Simulation summary

crystal & space group & functional & volume [Å³/atom] \\
\hline
GdC6 & R-3m & r2SCAN & 10.5 \\